{"compound": "Rh (001) deposited on Si-terminated X1 oxyorthosilicate-structured La2SiO5 (010)", "method": "r2SCAN+rVV10", "interface spacing [Å]": 1.83}
{"compound": "Ir (111) deposited on MnP-structured NiSi (111)", "method": "r2SCAN+rVV10", "interface spacing [Å]": 1.71}
{"compound": "Ag(001) on MgCO3(10−14) (calcite structure)", "method": "r2SCAN+rVV10", "interface spacing [Å]": 2.48}
{"compound": "Rh (001) deposited on B-type pentoxide-structured Ta2O5 (111)", "method": "r2SCAN+rVV10", "interface spacing [Å]": 1.54}
{"compound": "Co (0001) deposited on rock salt-structured HfC (110)", "method": "r2SCAN+rVV10", "interface spacing [Å]": 1.46}
{"compound": "Na (110) deposited on β-YF3-structured YF3 (111)", "method": "r2SCAN+rVV10", "interface spacing [Å]": 1.31}
{"compound": "Mo (110) deposited on Zr-terminated orthorhombic perovskite-structured SrZrO3 (101)", "method": "r2SCAN+rVV10", "interface spacing [Å]": 1.78}
{"compound": "NiAl (110) deposited on wurtzite-structured BeO (11−20)", "method": "r2SCAN+rVV10", "interface spacing [Å]": 2.30}
{"compound": "Sr (001) deposited on rutile-structured SnO2 (100)", "method": "r2SCAN+rVV10", "interface spacing [Å]": 0.82}
{"compound": "Ni (001) deposited on FeSi-structured CoSi (110)", "method": "r2SCAN+rVV10", "interface spacing [Å]": 1.32}
{"compound": "TiN (001) deposited on wurtzite-structured BeO (10−10)", "method": "r2SCAN+rVV10", "interface spacing [Å]": 2.15}
{"compound": "CuAu (101) deposited on SiO2 (100) (rutile type)", "method": "r2SCAN+rVV10", "interface spacing [Å]": 2.79}
{"compound": "Ga (010) deposited on ZrO2 (001) (tetragonal zirconia type)", "method": "r2SCAN+rVV10", "interface spacing [Å]": 1.66}
{"compound": "Pb (001) deposited on TiO2-terminated cubic perovskite-structured SrTiO3 (001)", "method": "r2SCAN+rVV10", "interface spacing [Å]": 2.68}
{"compound": "CoAl(110) on AlF3(11−20) (rhombohedral trifluoride structure)", "method": "r2SCAN+rVV10", "interface spacing [Å]": 2.05}
{"compound": "Ag (111) deposited on Al-terminated γ-LiAlO2-structured LiAlO2 (101)", "method": "r2SCAN+rVV10", "interface spacing [Å]": 1.98}